First-principles data

With LC-ωPBE-D3(BJ)/SMD//B3LYP-D4, we obtain for the aqueous cleavage of the Ga-O bond of Ga(OH)2(H2O)-OGa(OH)2(H2O) (a cluster model of Ga2O3) by two HF (3 further explicit waters, etchant at 1 mol/L, its parts already together, a path on which the metal first binds the new group) (remark: this method missed its lab check; includes the metal's uptake of water; the metal may hold too few waters; forms with a further bridge, which can be much lower, were left out) a Gibbs energy of the product complex relative to the separated reactants (25 °C) of -34.8 kJ/mol.
Calculations on a complex of a substitutional carbon impurity at the oxygen site and a substitutional carbon impurity at the oxygen site (C_{O}–C_{O}) in alpha-Al₂O₃ (charge 0, spin 1, about C1 symmetry, nucleus: Al with 5 O at 1.87 to 2.02 Å and 1 C at 1.97 Å, 2.78 Å from the atom with the most spin) with PBEsol on HSE06 geometries (remark: the isotropic part lacks core polarization) yield an isotropic ²⁷Al hyperfine coupling a of 97.0 MHz and an axial ²⁷Al hyperfine coupling b (A∥ = a + 2b) of 5.75 MHz.
With r2SCAN meta-GGA, we obtain for an O atom (bonded to 3 Ga; 2.64 Å from the defect) at interstitial H (charge +1; as a hydroxyl; nearest metals Ga at 2.5 Å, Ga at 2.6 Å, In at 2.7 Å, Ga at 3.2 Å and Ga at 3.4 Å) in amorphous In-Ga oxide (In:Ga = 1:5) (remark: not checked against measurements; a learned potential made the glass; includes a lasting rearrangement of the glass; without the cell's charged background, about 0.2 eV higher per unit of positive charge; with the core hole its sign may differ) an initial-state O 1s binding-energy shift (relative to its element's mean in the defect-free film) of 0.03 eV and an initial-state O 1s binding-energy shift (relative to the same atom without the defect) of -0.15 eV.
Calculations on the gas-phase oxidative addition WCp2 + Cl2 → WCp2Cl2 with PBE0-D3(BJ)//ωB97X-D3(BJ) (remark: the same calculation in ωB97M-V missed its lab check on activation energies; spin-contaminated; strong spin-orbit coupling is left out) yield an activation enthalpy at 298 K (from separated reactants, singlet path) of 7.7 kJ/mol.
With HSE06 on r2SCAN+rVV10 geometries, we obtain for a slab model of the orthorhombic Pca21 ZrO₂ (101) surface (free-standing, 8 cation layers) (polar axis [001], 1 added O (peroxo) per side per 37 Å² cell) (remark: not checked against measurements; includes the effect of the field from its faces' net charge; it may have no barrier to the lower form; only metastable) an excess energy per surface area (mean of both faces, relative to the crystal and free O2 at 0 K) of 1.811 J/m² and an energy relative to the bulk monoclinic (P21/c) phase and free O2 at 0 K of 586.6 meV per cation.
Calculations on the reaction C2H5* + H* → C2H6(g) (recombinative desorption) at two bonded surface atoms (In-C2H5 and N-H) on otherwise clean InN(10-10) (1.61 nm² cell) with HSE06-D3(BJ)//r2SCAN+rVV10 (remark: not checked against measurements) yield a reaction energy (to the separated products) of 1.81 eV, a reaction energy (to the adsorbed products, before desorption) of 1.38 eV and a desorption energy of the gaseous product of 0.43 eV.
With DFT (PBEsol), we obtain for a single adsorbed platinum atom on (111)-oriented copper strained 3% in biaxial tension (remark: not checked against measurements) a hopping diffusion barrier in the easiest direction of 0.066 eV.
Calculations on an F atom (bonded to C, and to Ti of the surface) of intact adsorbed CHF3 on bare anatase TiO2(101) (coverage 0.86 per nm²) with PBEsol ΔSCF on r2SCAN+rVV10 geometries (remark: its lab check passed, but had no case like this) yield a core-level F 1s binding energy (from the vacuum level of the adsorbate-free surface, calibrated to one measured line) of 693.27 eV.
With r2SCAN+rVV10, we obtain for the reaction SiH2(g) → SiH2* (addition to dangling bonds; the Si atom bridges the two sites) at two neighbouring top atoms (bare C and bare C) on diamond (111) face with all other surface sites capped by H atoms (0.88 nm² slab cell) (remark: a structure isn't fully relaxed; its electronic state is in doubt; one of the step's bonds has already formed) a zero-point correction to the adsorption energy before reaction of 0.15 eV.
With transition-state theory with Eckart tunneling on r2SCAN-D4//ωB97X-D3(BJ), we obtain for the gas-phase insertion Si(CH3)3(N(CH3)2) + GeH2 → CH3GeH2Si(CH3)2N(CH3)CH3 (remark: the same calculation in ωB97M-V missed its lab check on rates; may be far slower at low pressure) a log10 of the rate constant in cm³ molecule⁻¹ s⁻¹ (100 °C, high-pressure limit) of -19.8, a log10 of the rate constant in cm³ molecule⁻¹ s⁻¹ (200 °C, high-pressure limit) of -18.9, a log10 of the rate constant in cm³ molecule⁻¹ s⁻¹ (300 °C, high-pressure limit) of -18.2 and a log10 of the rate constant in cm³ molecule⁻¹ s⁻¹ (400 °C, high-pressure limit) of -17.7.
With r2SCAN-D4/SMD//B3LYP-D4 with no outer waters, we obtain for the aqueous conversion of [Co(C2H6NO)(H2O)4]²⁺ (octahedral, singlet, ligand bound by 1 alcohol O and 1 amine N) to [Co(C2H7NO)(OH)(H2O)3]²⁺ (octahedral, quintet, ligand bound by 1 alcohol OH and 1 amine N, protonated at coordinated alcohol O) (balanced by liquid water; ligand, in any protonation state: ethanolamine) (remark: not checked against measurements) a standard Gibbs energy change at 25 °C of 35.6 kJ/mol.
Calculations on the gas-phase protolysis Ni(dmap)2 + N2H4 → Ni(NH2NH)(dmap) + Hdmap (Hdmap: 1-dimethylamino-2-propanol, dmap: 1-dimethylamino-2-propoxide) with PW6B95-D3(BJ)//ωB97X-D3(BJ) (remark: the same calculation in ωB97M-V missed its lab check on activation energies; the saddle lies below the separated products; spin-contaminated; part of the path wasn't followed, so the barrier may be higher) yield an activation enthalpy at 298 K (from separated reactants, singlet path) of 62.2 kJ/mol.
With ωB97X-D3(BJ), we obtain for the entrance-channel complex of the gas-phase WO₂Cl₂ + H₂O₂ → WO₂(OOH)Cl + HCl protolysis (S = 0) an entropy at 298 K and 1 bar relative to the separated reactants of -156.4 J/(mol K) and a total Hirshfeld charge on the first reactant's atoms of -0.10 e.
Calculations on the reaction SiH3CH3* → SiH2CH3* + H* on Si-terminated CoSi2(111) precovered with 2.7 Me-amd per nm² (1.49 nm² cell, Me-amd: N,N'-dimethylacetamidinate) with RPBE//rev-vdW-DF2 (remark: an adsorbed state may be short-lived; the layer rearranges into a lower form than its reference; the layer has a lower arrangement that the search missed; counts from the reactant's rearranged layer; the top may be too high, as its layer is in a higher form than the reactant's) yield a reverse activation barrier from the separately adsorbed products of 1.91 eV.
Calculations on Ti on Hf's site next to a vacancy of O in monoclinic HfO2 (space group P21/c) (on the O site with 3 Hf neighbours at a mean 2.08 Å, net spin 0 μB at charge +2 and 1 μB at charge +1) with r2SCAN meta-GGA (remark: this method missed its lab check) yield a transition level above valence band (+2/+1) of 2.53 eV and a transition level below conduction band (+2/+1) of 2.05 eV.
Calculations on the dissociation of adsorbed Al(C₂H₅)₂F into adsorbed Al(C₂H₅)F and C₂H₅ on the Al-terminated Ni₂Al₃(10-11) surface with rev-vdW-DF2 (remark: this method missed its lab check) yield an activation barrier from the adsorbed reactant of 0.28 eV and an energy of the transition state relative to the gas-phase reactant of -1.61 eV.
Calculations on the reaction Si-O + HCl → Si-Cl + H-O of one molecule with one Si-O bond in vitreous MgSiO₃ (one site chosen for a low-lying TS, bond length 1.55 Å, attacked Si neighbors: 4 O, leaving O neighbors: 1 Si + 1 Mg, Si–O–Mg angle: 151°) with PBE0-D3(BJ) on r2SCAN+rVV10 geometries (remark: a learned potential made the glass; the molecule falls apart with no barrier; the attacked bond doesn't fully break) yield a calculated gap of the cell at Γ (in the product) of 6.11 eV.
With r2SCAN ΔSCF on r2SCAN+rVV10 geometries, we obtain for a surface Co atom (bonded to 9 Co, and to 2 F of the adsorbate; 0.1 Å above the adsorbate-free surface's top heavy atom) beside the adsorbed product of the step WF5* → WF4* + F* (earlier: WF6 dissociates at its bond to F) on bare Co(0001) (coverage 1.19 per nm²) (remark: its lab check passed, but had no case like this; its calibration, in a metal, may not carry over; the product may have lower forms; about the mean of a spin-split line) a core-level Co 2p3/2 binding energy (from the Fermi level, calibrated to one measured line) of 778.42 eV.
With ωB97X-D3(BJ), we obtain for the reactant complex of the gas-phase oxidative addition Pt(PF3)3 + CH3CH2I → Pt(C2H5)I(PF3)3 (singlet) a C-I distance (bond that the reaction breaks) of 2.13 Å, a C-I Mayer bond order (bond that the reaction breaks) of 1.00, a Pt-C distance (bond that the reaction forms) of 3.81 Å, a Pt-C Mayer bond order (bond that the reaction forms) of 0.00, a Pt-I distance (bond that the reaction forms) of 2.74 Å and a Pt-I Mayer bond order (bond that the reaction forms) of 0.39.
With rev-vdW-DF2, we obtain for the band of the antisymmetric N-H stretch of weakly hydrogen-bonded NH2 bonded to Si (one mode per cell) at the reacting site after the step N-H* + HfCl4 → N-HfCl3* + HCl on β-phase Si₃N₄ (10-10) surface with areal densities of 4.5 NH₂/nm² and 4.5 NH/nm² (lateral cell size 1.3 nm²) (remark: the product may have lower forms) a mean length of the stretching bonds of 1.027 Å.
Calculations on Pd substituted for one Mo atom 0.1 Å beneath the Mo/Si-terminated tetragonal MoSi₂(110) surface with r2SCAN+rVV10 on rescaled rev-vdW-DF2 geometries (remark: the same calculation in rev-vdW-DF2 missed its lab check on pure metals) yield a substitution energy (Pd taken from solid Pd, Mo returned to solid Mo) of -0.87 eV and a segregation energy (from the like site 4.6 Å deep, negative if this site is favored) of -3.23 eV.
Calculations on the reaction S-S + CH3OH → S-OCH3 + H-S of one molecule with one S-S bond in vitreous GeS₂ (single 2.06 Å S–S bond, a low-TS choice, attacked S linked to 1 S and 1 Ge, leaving S linked to 1 S and 1 Ge at an angle of 100° to the bond) with rev-vdW-DF2 on r2SCAN+rVV10 geometries (remark: barely checked against measurements; a learned potential made the glass; other bonds change too; probably about 0.2 eV too low, to judge by coupled cluster on molecules; the highest of 2 saddles; a higher saddle may lie on the way) yield a transition-state energy (relative to the free gas and the empty glass) of 2.20 eV and an activation barrier (from the molecule's lowest state beside the bond) of 2.81 eV.
Calculations on a Co atom (in C12H9Co2O6; bonded to 5 C) of reacted dicobalt hexacarbonyl tert-butylacetylene (split into C12H9Co2O6 (on O and Ru) and H (on Ru)) on (2×2)-O/Ru(0001) (0.25 ML, hcp hollow) (θ = 0.57 nm⁻²) with RPBE ΔSCF on r2SCAN+rVV10 geometries (remark: not checked against measurements; other products may be lower; less sure for a transition metal in a compound) yield a core-level Co 2p3/2 binding-energy shift (relative to Co bonded to 5 C and Co in gaseous CCTBA, after adding the adsorbate-free surface's work function) of -2.55 eV.
With DFT (PBEsol), we obtain for the band of the O-H stretch of hydrogen-bonded OH bonded to Si (one mode per cell) at the reacting site before the step O-Hf(C5H5)2Cl* + H2O → O-Hf(C5H5)2(OH)* + HCl (earlier: HfCp2Cl2 binds at O-H and loses Cl as HCl) on α-cristobalite SiO₂(101) slab bearing 4.9 single silanols (≡Si-OH) per square nanometer of surface (lateral cell size 1.6 nm²) (remark: not checked against measurements; rough, from few k-points) an infrared intensity (per cell, summed over both in-plane directions) of 900 km/mol.
With r2SCAN meta-GGA, we obtain for Cl added to a threefold-coordinated C atom (bonded to three Si) near the 4H-SiC(0001)–Al₂O₃ interface (1.0 Å deep in 4H-SiC, interface 2, C-face (000-1) 4H-SiC/Al₂O₃) (remark: one site in one model; shallow levels aren't counted; a lower structure may be missing; includes a wider rearrangement of the stack; involves a charge that breaks a bond of the interface's own; the carrier is trapped on other atoms nearby) a stable charge with the Fermi level at the VBM of 4H-SiC of 0.00 e and a stable charge with the Fermi level at the CBM of 4H-SiC of -2 e.
With rev-vdW-DF2, we obtain for atomic Cl adsorbed on Ru/Si-terminated CsCl-type RuSi(110) precovered with 7.2 Cl per nm² (simulation cell of 0.97 nm² in the surface plane) (remark: this method missed its lab check on clean surfaces) an adsorption energy (negative if bound) of -2.68 eV and a change in adsorption energy from the clean surface (positive if weaker) of 0.36 eV.
Calculations on B solute diffusion along the fcc-Rh Σ7 (321)/[-111] symmetric tilt GB with RPBE (remark: the same calculation in r2SCAN missed its lab check) yield a segregation energy from its most stable site in bulk Rh (negative if bound) of -0.93 eV.
With B3LYP-D4/C-PCM, we obtain for the TS1 structure for attack of HF on TaO(OH)₂-OTaO(OH)₂ (a molecular model of Ta₂O₅) leading to Ta–O cleavage in water (3 further explicit waters, etchant at 1 mol/L, a path on which the metal first binds the new group; at this point: Ta-F forms) a magnitude of the imaginary frequency of 87 cm-1.
Calculations on a complex of a substitutional aluminum impurity at the germanium site and a substitutional silicon impurity at the germanium site (Al_{Ge}–Si_{Ge}) in rutile GeO₂ (space group P4₂/mnm, no. 136) (q = 0, S = 1/2, approximate Cs symmetry) with HSE06 hybrid DFT yield a net spin on all the Al atoms of -0.01 electrons, a net spin on all the Ge atoms of -0.01 electrons, a net spin on all the O atoms of 1.03 electrons and a net spin on all the Si atoms of -0.01 electrons.
With r2SCAN+rVV10, we obtain for Al- and Mo-codoped o-HfO₂ (Pca2₁), Al at 6.25% and Mo at 3.12% of the cation sublattice (zero stress, single Hf₂₉Al₂MoO₆₄ SQS, homogeneous polarization switching via Pbcm, O ions crossing the cation planes) (remark: this method missed its lab check; real films switch at far lower fields) an intrinsic coercive field from the path's steepest slope (forward) of 16.0 MV/cm and an intrinsic coercive field from the path's steepest slope (backward) of 15.3 MV/cm.
Calculations on an O atom (bonded to 3 In; 3.82 Å from the defect) at an O vacancy (charge +2; the missing O was bonded to 3 In and 1 Ga; nearest metals In at 2.4 Å, In at 2.4 Å, Ga at 2.5 Å, In at 2.6 Å and Ga at 3.1 Å) in amorphous In-Ga oxide (In:Ga = 1:1) with HSE06 on r2SCAN geometries (remark: such values missed their lab check; a learned potential made the glass; includes a lasting rearrangement of the glass) yield a quadrupole coupling C_Q of ¹⁷O of 3.45 MHz.
With PBEsol + transition-state theory with r2SCAN vibrations, we obtain for the Pt vacancy at the Si-terminated Pt₂Si(110) surface (I4/mmm structure) (ideal surface with the energetically preferred termination) (remark: the same calculation in r2SCAN missed its lab check on pure metals' adatoms) a log10 of the defect's own diffusion coefficient in cm²/s at 300 °C (along [-110]) of -11.1, a log10 of the surface mass-transport diffusivity δD in cm³/s at 100 °C (along [-110], stoichiometric crystal) of -31.8, a log10 of the surface mass-transport diffusivity δD in cm³/s at 300 °C (along [-110], stoichiometric crystal) of -24.3 and a log10 of the surface mass-transport diffusivity δD in cm³/s at 400 °C (along [-110], stoichiometric crystal) of -22.2.